First-principles data

Q: What does B2GP-PLYP-D3(BJ)//ωB97X-D3(BJ) give for the gas-phase dissociation MoO2H(iPr-amd) → MoO2(iPr-amd) + H (iPr-amd: N,N'-diisopropylacetamidinato) (remark: not checked against measurements)?
A: The energy required to break the bond at T = 0 K is 2.50 eV.

Task: estimate the r2SCAN+rVV10 result for the ligand transfer F* + AlCl(CH3)2 → Cl* + AlF(CH3)2, which hands Cl to a top Hf atom (originally bonded to 6 F; already with 1 Cl in place of as many F) on (100) surface of HfF4 (cell area 1.52 nm²) (remark: this method missed its lab check on barriers; a higher saddle may lie on the way; a lower path may exist; the saddle may be that of another motion).
Answer: forward activation barrier starting from the adsorbed reactant 0.81 eV, relative energy of the transition state, with the separated reactants as zero -1.03 eV, reverse barrier from the adsorbed products 0.33 eV and max_(i<j) (E_j − E_i) along the reaction path, including desorption 2.16 eV

Task: estimate the RPBE on rescaled r2SCAN geometries result for S trapped at a vacancy of Ru in tetragonal Al3Ru2 (I4/mmm) (S with 4 Ru and 5 Al neighbors, one Al leaving its site to form the antisite Al_Ru, incl. vacancy formation, μ_S from H2S consumed and H2 released, μ_Ru from pure Ru) (remark: not checked against measurements).
Answer: solution energy without ZPE correction 1.91 eV and E_sol incl. r2SCAN ZPE 1.84 eV

Task: estimate the HSE result for Pd incorporated on the Hf sublattice in monoclinic HfO2 (charge +1, spin 1/2, about C1 symmetry, nucleus: Hf with 7 O at 2.04 to 2.32 Å, 2.32 Å from the atom with the most spin) (remark: hardly checked against measurements for such a metal; the isotropic part lacks core polarization).
Answer: A_iso(¹⁷⁷Hf) -12.0 MHz and ¹⁷⁷Hf anisotropic hyperfine parameter b (A∥ = a + 2b) -0.60 MHz

Q: What does r²SCAN give for a free-standing 0.58 nm diameter [2-1-10] nanowire of trigonal NTa2 (P-3m1) (6-atom Ta4N2 repeat unit) (remark: magnetic here, unlike the bulk, perhaps spuriously)?
A: The mean relative bond-length change Δd/d_0 on relaxing the ideal bulk-truncated structure is -0.7 % and the maximum wire width measured from nucleus to nucleus is 4.6 angstrom.

Task: estimate the PBE0-D3(BJ)/SMD//B3LYP-D4 result for aqueous-phase oxidation of the Si-Si bond of SiH3-SiH3 (Si cluster model) by H2O2 (multistep oxidation in 1 M etchant with 2 extra explicit solvent waters) (remark: this method missed its lab check; the change with temperature is unreliable).
Answer: per-bond log10 TST rate (rate in s⁻¹) for 1 M etchant at T = 80 °C -6.2

Q: What does DD-r2SCAN give for Te incorporated on the O sublattice in zincite (OZn) (μ_tot(q = +2) = 0 μB, μ_tot(q = +1) = 1 μB) (remark: a lower electronic state was found; one vibration describes it poorly; from an extrapolated curve; such barriers missed their lab check, and real ones can be far lower)?
A: The classical barrier for electron capture at charge state +2 (configuration-coordinate diagram) is 0.03 eV.

Q: What does r2SCAN ΔSCF on r2SCAN+rVV10 geometries give for a surface Al atom (bonded to 3 O, and to Cl of the adsorbate; 0.5 Å above the adsorbate-free surface's top heavy atom) beside reacted WOCl4 (split into Cl2OW (on Al and O) and 2 × Cl (on Al)) on clean α-Al2O3(0001) surface (0.73 nm⁻² coverage) (remark: its lab check passed, but had no case like this; other products may be lower)?
A: The Al 2p3/2 relative binding energy (substrate line set to zero) is -0.66 eV, the initial-state component of the Al 2p3/2 binding energy shift with respect to the substrate line is -0.94 eV and the core-hole screening contribution to the Al 2p3/2 BE shift relative to the substrate signal is 0.28 eV.

Task: estimate the HSE result for the C–P complex (C_O–P_Si) in alpha-quartz O2Si (P3_221) (μ_tot(q = 0) = 1 μB, μ_tot(q = -1) = 0 μB).
Answer: (0/1-) level relative to the valence band maximum 5.06 eV and (0/1-) level's depth below the conduction band minimum 2.76 eV

Task: estimate the LAK on r2SCAN geometries result for an O atom (bonded to 3 Ga; to 3 Ga and 1 Zn without the defect; 2.09 Å from the defect) at an O vacancy (charge +2; the missing O was bonded to 3 Ga; nearest metals Ga at 1.8 Å, Ga at 2.4 Å, Ga at 2.6 Å, Ga at 2.9 Å and Ga at 3.3 Å) in amorphous gallium-zinc oxide (5:1 Ga:Zn) (remark: such values missed their lab check; a learned potential made the glass; includes a lasting rearrangement of the glass).
Answer: C_Q(¹⁷O) 5.77 MHz

Q: What does r2SCAN+rVV10 give for the band of the antisymmetric N-C stretch of CH3 bonded to N (one mode per cell) at the reacting site after the step SiMe3(NMe2) → SiMe3* + NMe2* on clean GaAs(110) (simulation cell of 1.4 nm²) (remark: the product may have lower forms)?
A: The mean length of the bonds involved in the stretch is 1.444 angstrom and the Cartesian spring constant between the bonded atoms along the internuclear axis is 21.1 eV/Å².

Task: estimate the PBEsol on HSE06 geometries result for the La–Ta complex (La_Hf–Ta_Hf) in HfO4Zr (Pc) (polar orthorhombic phase, Hf and Zr in alternate (001) planes, charge +1, spin 1/2, about C1 symmetry, nucleus: La with 8 O at 2.29 to 2.96 Å, part of the defect, 2.32 Å from the atom with the most spin) (remark: a lower, rearranged state exists).
Answer: atomic spin population (Voronoi partitioning) 0.035 electrons

Q: What does r2SCAN+rVV10//rev-vdW-DF2 give for Rh(cod)Cp adsorbed on Rh(100) (cod: 1,5-cyclooctadiene) (remark: the same calculation in rev-vdW-DF2 missed its lab check)?
A: The formation energy (against Rh(cod)Cp(g)) is -2.40 eV and the E_form (ref. Rh(s), CH4(g), H2(g)) is 13.21 eV.

Task: estimate the PBEsol on r2SCAN geometries result for Be diffusion by exchange with a vacancy in cubic AlSc (Pm-3m) (Al sublattice, paired with V_Al, rich limits at the elemental references or the onset of spontaneous vacancy formation, other compounds not considered) (remark: the same calculation in r2SCAN missed its lab check; the whole cell distorts, so it may depend on the cell's size; an upper bound; diffusion in real samples may be far faster).
Answer: activation energy of diffusion with equilibrium vacancies, Sc-rich 3.23 eV and activation energy of diffusion with equilibrium vacancies, Al-rich 4.16 eV

Task: estimate the B3LYP-D4/C-PCM result for H3O⁺-promoted acid hydrolysis of the Si-Cl bond of the halogen-etched Si model cluster Si(SiH3)3-Cl in water (no additional explicit waters, 1 M etchant, direct pathway without adduct formation) (remark: this method missed its lab check; with so few waters the barrier may be far off).
Answer: G(top) − G(bottom) at 25 °C for the two points that set the ωB97M-V barrier 171.5 kJ/mol

Task: estimate the PBEsol on HSE06 geometries result for Bi incorporated on the Y sublattice in C-type O3Y2 (charge -3, spin 1/2, on the Y site with 6 O at a mean 2.28 Å, about C1 symmetry, nucleus: O with 3 Y at 2.13 to 2.37 Å and 1 Bi at 2.41 Å, 2.41 Å from the atom with the most spin) (remark: this charge is never the stable one).
Answer: isotropic hyperfine parameter a for ¹⁷O -16.4 MHz, anisotropic ¹⁷O hyperfine coupling constant b (A∥ = a + 2b) -9.18 MHz, quadrupolar coupling constant χ of oxygen-17 -2.59 MHz and atomic spin population (Voronoi partitioning) 0.078 electrons

Q: What does harmonic transition-state theory on RPBE//rev-vdW-DF2 give for the reaction Ir(CH2CHCHCH2)(Cp)* → Ir(CH2CHCHCH2)* + (Cp)* on Ir(111) precovered with 1.9 (Cp) per nm² (A = 1.61 nm²) (remark: the layer has a lower arrangement that the search missed; any barrier to entering the layer is left out; DFT didn't follow the whole path; may be too fast, as any rise to the separated fragments isn't counted)?
A: The log10 of the probability of reaction per impinging gas molecule at 300 °C, provided the layer does not block it is -23.4.

Task: estimate the r²SCAN result for an O atom (neighbours Zn at 1.88 Å (which has 4 O), Zn at 2.01 Å (5 O), In at 2.12 Å (6 O); 2.95 Å from the defect) at an O vacancy (charge +2; the missing O was bonded to 2 In and 1 Zn; nearest metals In at 2.1 Å, Zn at 2.4 Å, In at 3.0 Å, Zn at 3.0 Å and In at 3.2 Å) in amorphous In-Zn oxide (In:Zn = 2:1) (remark: such values missed their lab check; a learned potential made the glass; includes a lasting rearrangement of the glass).
Answer: C_Q(¹⁷O) 4.43 MHz and electric field gradient asymmetry parameter 0.57

Task: estimate the HSE06 on r2SCAN geometries result for an O atom (bonded to 2 In and 2 Zn; 3.29 Å from the defect) at an O vacancy (charge 0; the missing O was bonded to 4 Zn; nearest metals Zn at 1.6 Å, Zn at 1.7 Å, Zn at 1.8 Å, Zn at 2.0 Å and Zn at 3.4 Å) in amorphous In-Zn oxide (In:Zn = 1:5) (remark: such values missed their lab check; a learned potential made the glass).
Answer: C_Q(¹⁷O) 3.00 MHz

Q: What does PBEsol on HSE06 geometries give for the Be–N complex (Be_C–N_C) in diamond (C) (charge +1, spin 1, about C3v symmetry, nucleus: C with 4 C at 1.51 to 1.55 Å, 1.51 Å from the atom with the most spin, mean of 6 alike)?
A: The isotropic ¹³C hyperfine coupling constant is -0.47 MHz, the dipolar part of the ¹³C hyperfine interaction, (A∥ − A_iso)/2 is 1.72 MHz and the atomic spin population (Voronoi partitioning) is 0.027 electrons.

Task: estimate the HSE result for Cu incorporated on the Si sublattice in zincblende CSi (3C polytype, charge +1, spin 1, about C3v symmetry, nucleus: C with 4 Si at 1.88 to 1.89 Å, 4.76 Å from the atom with the most spin, mean of 6 alike).
Answer: ¹³C hyperfine A-tensor eigenvalue closest to zero 3.35 MHz, A(¹³C) principal value (second largest in magnitude) 3.40 MHz, A(¹³C) principal value (largest in magnitude) 9.96 MHz and core-polarization contribution to the ¹³C isotropic hyperfine coupling constant -2.29 MHz

Q: What does r2SCAN+rVV10 give for the etch step (*P)2(*PCl)GaCl → the surface without it + GaCl(g) (GaCl leaving; once the site has reacted with 1 Cl2) on clean GaP(110) surface (cell area 1.25 nm²) (remark: not checked against measurements)?
A: The reaction energy with the separated products as the final state is 3.19 eV and the product desorption energy is 1.30 eV.

Task: estimate the LAK with a full core hole on r2SCAN geometries result for an O atom (of a hydroxyl; neighbours Ga at 1.91 Å (which has 4 O), Zn at 2.02 Å (4 O); H at 0.984 Å; 0.98 Å from the defect) at interstitial H (charge +1; as a hydroxyl; nearest metals Ga at 2.5 Å, Zn at 2.5 Å, Zn at 2.8 Å, Ga at 3.0 Å and Zn at 3.3 Å) in amorphous gallium-zinc oxide (1:2 Ga:Zn) (remark: such values missed their lab check; a learned potential made the glass; includes a lasting rearrangement of the glass).
Answer: E_onset(with defect) − E_onset(without defect) for the same atom's O K-edge absorption 1.97 eV and centre-of-gravity shift of the O K-edge absorption spectrum with respect to the same atom in the defect-free cell 1.04 eV

Q: What does r2SCAN with a full core hole give for an O atom (neighbours Zn at 1.90 Å (which has 2 O), Zn at 1.96 Å (4 O), Zn at 2.03 Å (5 O), Zn at 2.08 Å (4 O); 2.83 Å from the defect) at an O vacancy (charge 0; the missing O was bonded to 1 In and 2 Zn; nearest metals Zn at 1.2 Å, In at 1.8 Å, Zn at 2.5 Å, Zn at 3.3 Å and Zn at 3.3 Å) in amorphous In-Ga-Zn oxide (In:Ga:Zn = 2:1:3) (remark: such values missed their lab check; a learned potential made the glass)?
A: The E_onset(with defect) − E_onset(without defect) for the same atom's O K-edge absorption is -0.38 eV and the centre-of-gravity shift of the O K-edge absorption spectrum with respect to the same atom in the defect-free cell is 0.01 eV.